Q: What does r²SCAN give for Ti3NbIr4Co4 (space group Imm2)?
A: The average distance from Ti to its 11 nearest neighbors is 2.628 angstrom.